Simulation summary

Q: What does PBEsol + non-self-consistent spin-orbit coupling on rescaled r²SCAN geometries give for a free-standing 1.11 nm thick (111) film of Ir in Fm-3m (5 atomic layers, with 7.8 H atoms/nm² adsorbed in an ordered layer on the top face, 300 K, current along [1-21]) (remark: not checked against measurements)?
A: The ballistic conductance per unit width at E − EF = -0.2 eV is 21.0 G₀/nm, the ballistic conductance per unit width at E − EF = -0.1 eV is 21.0 G₀/nm, the ballistic conductance per unit width at E − EF = +0.1 eV is 19.9 G₀/nm and the ballistic conductance per unit width at E − EF = +0.2 eV is 19.3 G₀/nm.

Q: What does r²SCAN+rVV10 give for Y-W co-doped m-ZrO2 (P21/c), 12.5 cat% Y and 6.25 cat% W (zero pressure, one Zr26Y4W2O64 SQS)?
A: The monoclinic angle β is 98.9 deg and the unit-cell volume per cation site is 35.33 Å^3.

Q: What does r²SCAN on HSE06 geometries give for a C interstitial defect in zinc blende gallium monoarsenide (charge +1, spin 1/2, about C2v symmetry, nucleus: Ga with 1 C at 1.90 Å and 2 As at 2.36 Å, 1.9 Å from the atom with the most spin)?
A: The local spin population from Voronoi analysis is -0.007 electrons.

Q: What does HSE06 on r²SCAN geometries give for an O atom (neighbours Ga at 1.90 Å (which has 3 O), Zn at 2.03 Å (4 O), In at 2.18 Å (6 O), In at 2.64 Å (6 O); 2.86 Å from the defect) at an O vacancy (charge +1; the missing O was bonded to 1 Ga and 2 Zn; nearest metals Ga at 1.7 Å, Zn at 2.1 Å, Zn at 2.4 Å, Ga at 3.2 Å and Ga at 3.4 Å) in amorphous InGaZnO4 (remark: not checked against measurements; a learned potential made the glass; it may ionize in a larger cell; this form is never the stable one in HSE06)?
A: The Fermi contact coupling A_iso of ¹⁷O is -102 MHz, the oxygen-17 principal hyperfine parameter A of smallest magnitude is -93.0 MHz, the principal ¹⁷O hyperfine coupling constant of intermediate magnitude is -93.0 MHz and the largest-magnitude ¹⁷O A-tensor principal component is -120 MHz.

Q: What does ωB97X-D3(BJ) give for gaseous GeH2Br2⁻ (doublet, anion of: dibromogermane)?
A: The zero-point vibrational energy (ZPVE) is 0.433 eV, the lowest vibrational frequency in the harmonic approximation is 76 cm-1 and the highest normal-mode frequency (harmonic) is 2077 cm-1.

Q: What does r²SCAN+rVV10 give for h-BN-like GaN with 8.33% Gd substitution on the cation sublattice, layers constrained to be planar (Ga44Gd4N48 SQS supercell, one configuration, coherent with wurtzite (0001) at +1% biaxial strain)?
A: The average AIM (Bader) charge of Ga is 1.68 e, the average AIM (Bader) charge of Gd is 1.90 e and the average AIM (Bader) charge of N is -1.70 e.

Task: estimate the CCSD(T)//ωB97X-D3(BJ) result for the gas-phase dissociation Si(nPr)(OMe) → Si(OMe) + nPr (remark: not checked against measurements).
Answer: bond dissociation energy at 0 K 2.99 eV

Task: estimate the ωB97M-V//ωB97X-D3(BJ) result for the reaction of InCl3 with Si2H6 to form In(SiH3)Cl2 and SiH3Cl in the gas phase (remark: not checked against measurements).
Answer: enthalpy of activation at 298 K (singlet pathway, from separated reactants) 101.1 kJ mol⁻¹

Q: What does scalar-relativistic r²SCAN give for an isolated system of one neutral carbon atom and one neutral lanthanum atom (lowest state identified, spin-unrestricted SCF)?
A: The difference between the numbers of majority- and minority-spin electrons at 1 Å is 1, the difference between the numbers of majority- and minority-spin electrons at 1.1 Å is 1, the difference between the numbers of majority- and minority-spin electrons at 1.2 Å is 1, the difference between the numbers of majority- and minority-spin electrons at 1.3 Å is 1, the difference between the numbers of majority- and minority-spin electrons at 1.4 Å is 1 and the difference between the numbers of majority- and minority-spin electrons at 1.5 Å is 1.

Task: estimate the transition-state theory on optB88-vdW//r²SCAN+rVV10 result for H2 adsorbed on a full inhibitor layer of acetic acid (bound by AcOH → C2H3O* + O* + ½ H2; 3.9 per nm²) on Mo(110) (clean surface) (1.54 nm² periodic slab model) (remark: r2SCAN+rVV10 missed its lab check on layers' densities and losses).
Answer: Arrhenius activation energy Ea,des for desorption of the intact molecule, T = 250 °C 0.01 eV, log10 of the molecular desorption rate constant in s⁻¹ at 150 °C 12.3, log10 of the molecular desorption rate constant in s⁻¹ at 250 °C 12.4, log10 of the molecular desorption rate constant in s⁻¹ at 350 °C 12.4 and log10 of the molecular desorption rate constant in s⁻¹ at 450 °C 12.4

Task: estimate the r²SCAN-D4//ωB97X-D3(BJ) result for RhCl(PF3)2 + SiH3 → Rh(PF3)2 + SiH3Cl (abstraction, gas phase) (remark: the same calculation in ωB97M-V missed its lab check on transition metals' reaction enthalpies).
Answer: ΔHr(T = 298 K) -70.7 kJ mol⁻¹

Task: estimate the B2GP-PLYP-D3(BJ)//ωB97X-D3(BJ) result for the gas-phase dissociative electron attachment e⁻ + HfCp(OMe)3 → Hf(OMe)3 + Cp⁻ (remark: not checked against measurements).
Answer: Eth (thermochemical, 0 K) 2.45 eV

Q: What does RPBE + Boltzmann transport give for Pt2CdZn in P4/mmm (remark: the same calculation in r2SCAN missed its lab check)?
A: The electron-phonon resistivity at 673 K along [100] is 10.7 μΩ·cm, the electrical resistivity due to phonon scattering at 673 K, current along c is 7.18 μΩ·cm and the directionally averaged electron-phonon resistivity at 673 K is 9.18 μΩ·cm.

Task: estimate the DD-r²SCAN result for a Sb atom occupying a Ga lattice site in monoclinic gallium sesquioxide (lowest formation energy configuration for each q) (remark: not checked against measurements).
Answer: relaxation volume of the defect with charge +2, electron chemical potential at the VBM 5.3 Å^3, ΔV_rel (q = +2, EF = EC) 19.7 Å^3, linear strain dependence of the formation energy under in-plane biaxial tension on (001), defect charge +2, Fermi level pinned at the valence band edge -63 meV/% and strain derivative of the defect formation energy under uniaxial tension along [100], charge state +2, Fermi level at the VBM 4 meV/%

Task: estimate the DFT-r2SCAN result for the 28 In atoms in a-InGaZnO (In:Ga:Zn = 2:2:1) (defect-free quenched configuration #8) (remark: such values missed their lab check, which had only other elements; a learned potential made the glass).
Answer: absolute indium-115 quadrupolar coupling C_Q averaged over all indium atoms 201 MHz, magnitude of the ¹¹⁵In quadrupole coupling constant C_Q averaged over the 10 atoms with 5 O nearest neighbors 198 MHz and magnitude of the ¹¹⁵In quadrupole coupling constant C_Q averaged over the 17 atoms with 6 O nearest neighbors 195 MHz

Q: What does rev-vdW-DF2 give for a single Rh adatom on bare TaC(100) (remark: the same calculation in r2SCAN+rVV10 missed its lab check on barriers)?
A: The adatom migration barrier for hopping in the most favourable direction is 0.364 eV.

Task: estimate the binary-encounter-Bethe (BEB) theory on Hartree-Fock orbitals with an ωB97M-V threshold result for gaseous MoF5Cl (name: chloropentafluoromolybdenum) (remark: not checked against measurements; Hartree-Fock's electronic state may differ from DFT's).
Answer: total electron ionization cross section at 200 eV 9.43 Å², total electron ionization cross section at 500 eV 6.22 Å² and total electron ionization cross section at 1000 eV 3.96 Å²

Task: estimate the ωB97M-V//r²SCAN+rVV10 result for the reaction Al* + F* + Al(CH3)3(g) → Al(CH3)* + AlF(CH3)2(g) at a top Al atom (originally bonded to 5 F) on α-AlF3(01-12), 5c site (in-plane supercell area: 1.92 nm2) (remark: not checked against measurements; a state may be metastable).
Answer: reaction energy ΔE for taking up the ligand 0.68 eV

Q: What does ωB97X-D3(BJ) give for gaseous Ti(OH)3⁻ (singlet, anion of: trihydroxotitanium)?
A: The Ti partial atomic charge (Hirshfeld) is 0.04 e and the partial charge per OH ligand by Hirshfeld partitioning is -0.35 e.

Q: What does r²SCAN on r²SCAN+rVV10 geometries give for a surface Ru atom (bonded to 9 Ru, and to O of the adsorbate; 0.1 Å above the adsorbate-free surface's top heavy atom) beside intact adsorbed N2O on bare Ru(0001) (coverage 0.99 per nm²) (remark: at best metastable, as a reacted form is lower)?
A: The Bader charge on Ru in the ground state is 0.21 e and the Bader charge of Ru with the core hole (hole charge included) is -0.09 e.

Task: estimate the PBEsol ΔSCF on HSE06 geometries result for a Hf atom (bonded to 6 O at 2.01 to 2.11 Å; 6.9 Å into the amorphous HfO2 from the interface) in a stack of HfO2/Si(001) stack (remark: atoms' shifts narrowly missed their lab check; one small model of the interface; the frozen core made Hf's shifts 21% too large in test molecules).
Answer: Hf 4f core-level shift with respect to the mean binding energy in the a-HfO2 interior -0.41 eV, initial-state Hf 4f core-level shift with respect to the average line position inside the a-HfO2 -0.48 eV and ΔBE(Hf 4f) from final-state screening (vs. a-HfO2 interior average) 0.07 eV

Q: What does PBEsol + Boltzmann transport with a constant mean free path give for antiperovskite Sc3InC in Pm-3m (r2SCAN-optimized geometry) (remark: the same calculation in r2SCAN missed its lab check; its Fermi surface is small, so slight doping could change this greatly)?
A: The initial slope dρ_H/dB of the ordinary Hall resistivity at 295 K (negative if electron-like) is -133 ×10⁻¹⁰ m³/C.

Q: What does scalar-relativistic r²SCAN give for an isolated system of one neutral gallium atom and one neutral germanium atom (lowest state identified, spin-unrestricted SCF)?
A: The ⟨S²⟩ at 0.25 Å is 0.75, the ⟨S²⟩ at 0.3 Å is 0.75, the ⟨S²⟩ at 0.35 Å is 0.75, the ⟨S²⟩ at 0.4 Å is 0.75, the ⟨S²⟩ at 0.45 Å is 8.75 and the ⟨S²⟩ at 0.5 Å is 0.76.

Q: What does rev-vdW-DF2 give for the NH adsorbate layer on the Si termination of hexagonal MoSi2(10-11) (periodic surface cell of 1.07 square nanometres) (remark: the surface itself rearranges; lies above a mixture of thinner and denser layers in rev-vdW-DF2)?
A: The work function at a coverage of 14.1 per nm² is 3.29 eV and the mean Bader partial charge summed over each adsorbate, at 14.1 adsorbates per square nanometer is -1.45 e.